Computed values

* Mg-substituted polar orthorhombic HfO2 with Mg on 6.25% of cation sites and 3.12% of the O sites vacant to compensate it, uniform switching through the tetragonal structure, (001) film, ε_biax = -2%, one quasirandom Hf30Mg2O62 cell: r²SCAN+rVV10 (remark: the tetragonal structure is distorted) average anion displacement relative to the cations 0.519 Å, Z* of an anion averaged over its travel -2.03 e
* wurtzite AlN co-doped with Ca (16.7% of cation sites) and Zr (16.7% of cation sites), -1% biaxially strained (0001) film, disorder represented by a single Al32Ca8Zr8N48 SQS, concerted polarization flip through the flat-layered hexagonal structure: r²SCAN+rVV10 average anion displacement relative to the cations 1.177 Å, Z* of an anion averaged over its travel -2.99 e